TiGe3O8 (space group #3) was studied in r2SCAN+rVV10 (remark: doubtful: it includes the strain energy of another functional's geometry), where its energy of mixing from GeO2 and TiO2 in the Pbcn structure equals 13.43 meV/atom.

Within GGA-PBE, Ti3GeO8 (space group P2) (remark: doubtful: it includes the strain energy of another functional's geometry) is found to have an energy of mixing from GeO2 and TiO2 in the Pbcn structure of 5.741 meV/atom.

TiGeO4 (space group Pnc2) was studied in B3LYP (remark: doubtful: it includes the strain energy of another functional's geometry), where its energy of mixing from GeO2 and TiO2 in the Pbcn structure equals 13.39 meV/atom.